- tetragonal Cs₂Pb₂Cl₃Br₃ (space group P4̄m2), (001) in-plane biaxial strain of +1%: DFT-PBE strain normal to the (001) plane -0.314 %
- luzonite-type In₀.₂₅Ga₀.₇₅P (space group P4̄3m): PET-OMAD-S (machine-learned potential) volume 21.4 Å³ per atom